DFT results

formula; symmetry; system; functional; remark; result
Hf(NH₃)Cl₃* on Hf/N-terminated HfN(100); -; -; optB88-vdW//rev-vdW-DF2; the same calculation in rev-vdW-DF2 missed its lab check; formation energy (against Hf(s), HCl(g), NH3(g) and H2(g)) -8.24 eV
α-Al2O3; R-3c; Os on Al's site, charge +2, spin 3/2, about C3 symmetry, nucleus: Al with 6 O at 1.84 to 1.96 Å, 3.33 Å from the atom with the most spin, mean of 3 alike; r2SCAN on HSE06 geometries; -; "quadrupole coupling eQVzz/h of ²⁷Al -1.99 MHz; net spin on the atom (in its Voronoi cell) 0.006 electrons"
ZrC; Fm3̄m; under [110] uniaxial tensile stress; DFT-r2SCAN; -; distance between the Zr-C neighbours that the load stretches most (at 12.5% tensile strain) 2.487 Å
*CCH₂CHCCCHCHC + *O → *CCHCHCCCHCHC + *OH on Ir(100); -; -; r2SCAN+rVV10//rev-vdW-DF2; not checked against measurements; reaction energy (each species adsorbed separately) -0.29 eV